Computed values

A neutral barium antisite on the lanthanum site ($\mathrm{Ba_{La}}$) (next to 12 La) in Ba-La compound BaLa$_{4}$ [I4/mmm] (25-atom cell) was studied in r2SCAN, where its average outward displacement of the defect's nearest neighbors equals 0.122 Å and its largest atomic shift in the host crystal equals 0.167 Å. Within PBEsol, a neutral selenium vacancy ($\mathrm{V_{Se}}$) (site 3 of 8) in SnGeSe$_{2}$ [Cm] (48-atom cell) is found to have an average outward displacement of the defect's nearest neighbors of -0.083 Å and a largest atomic shift in the host crystal of 0.316 Å. A neutral Fe vacancy in LaFeSi3 [I4mm] (25-atom cell) was studied in r2SCAN, where its average outward displacement of the defect's nearest neighbors equals 0.175 Å and its largest atomic shift in the host crystal equals 0.395 Å. Within r2SCAN+rVV10, a neutral cobalt antisite on the niobium site ($\mathrm{Co_{Nb}}$) in niobium cobalt telluride (NbCoTe$_{2}$) [P3m1] (36-atom cell) is found to have an average outward displacement of the defect's nearest neighbors of 0.024 Å and a largest atomic shift in the host crystal of 0.087 Å. Within r2SCAN, a neutral tungsten antisite on the molybdenum site ($\mathrm{W_{Mo}}$) in Ta-W-Mo compound Ta$_{6}$WMo [I4/mmm] (32-atom cell) is found to have an average outward displacement of the defect's nearest neighbors of 0.005 Å and a largest atomic shift in the host crystal of 0.014 Å. Within r2SCAN, a neutral nickel vacancy ($\mathrm{V_{Ni}}$) (site 1 of 3) in cobalt nickel germanide (CoNi$_{3}$Ge$_{4}$) [Pm] (32-atom cell) is found to have an average outward displacement of the defect's nearest neighbors of -0.034 Å and a largest atomic shift in the host crystal of 0.186 Å. A neutral niobium antisite on the hafnium site ($\mathrm{Nb_{Hf}}$) (site 1 of 2) in hafnium niobium titanium carbide (Hf$_{3}$NbTi$_{2}$C$_{6}$) [C2/m] (24-atom cell) was studied in r2SCAN, where its average outward displacement of the defect's nearest neighbors equals -0.028 Å and its largest atomic shift in the host crystal equals 0.031 Å. Within r2SCAN, a neutral W vacancy in Y3WO7 [C2221] (44-atom cell) is found to have an average outward displacement of the defect's nearest neighbors of 0.277 Å and a largest atomic shift in the host crystal of 0.636 Å. Within r2SCAN, a neutral ruthenium antisite on the phosphorus site ($\mathrm{Ru_{P}}$) in ruthenium phosphide (Ru$_{3}$P$_{2}$) [P$\bar{3}$m1] (30-atom cell) is found to have an average outward displacement of the defect's nearest neighbors of 0.089 Å and a largest atomic shift in the host crystal of 0.175 Å. A neutral selenium antisite on the indium site ($\mathrm{Se_{In}}$) in InTa$_{2}$Se$_{2}$S$_{2}$ [Cm] (35-atom cell) was studied in r2SCAN, where its average outward displacement of the defect's nearest neighbors equals -0.137 Å and its largest atomic shift in the host crystal equals 0.834 Å. A neutral aluminum antisite on the silver site ($\mathrm{Al_{Ag}}$) (site 1 of 3) in La-Ag-Al compound LaAg$_{6}$Al$_{6}$ [C2/m] (26-atom cell) was studied in r2SCAN, where its average outward displacement of the defect's nearest neighbors equals -0.014 Å and its largest atomic shift in the host crystal equals 0.097 Å. Within r2SCAN, a neutral magnesium vacancy ($\mathrm{V_{Mg}}$) (next to 3 S and 1 Se) in Cd$_{5}$Mg$_{3}$S$_{6}$Se$_{2}$ [Cm] (32-atom cell) is found to have an average outward displacement of the defect's nearest neighbors of -0.061 Å and a largest atomic shift in the host crystal of 0.324 Å. Within r2SCAN, a neutral oxygen vacancy ($\mathrm{V_{O}}$) in tetragonal CsO$_{2}$ (24-atom cell) is found to have an average outward displacement of the defect's nearest neighbors of -0.635 Å and a largest atomic shift in the host crystal of 0.635 Å. Within r2SCAN, a neutral Zn vacancy in Mg5Ag4Zn [P4/mmm] (40-atom cell) is found to have an average outward displacement of the defect's nearest neighbors of -0.026 Å and a largest atomic shift in the host crystal of 0.110 Å. A neutral mercury vacancy ($\mathrm{V_{Hg}}$) in cadmium mercury selenide (Cd$_{3}$HgSe$_{4}$) [Pm] (32-atom cell) was studied in r2SCAN, where its average outward displacement of the defect's nearest neighbors equals -0.182 Å and its largest atomic shift in the host crystal equals 0.201 Å. A neutral gallium antisite on the nickel site ($\mathrm{Ga_{Ni}}$) in Ca-Ni-Ga compound Ca$_{3}$Ni$_{2}$Ga$_{3}$ [P$\bar{1}$] (32-atom cell) was studied in r2SCAN, where its average outward displacement of the defect's nearest neighbors equals 0.078 Å and its largest atomic shift in the host crystal equals 0.302 Å.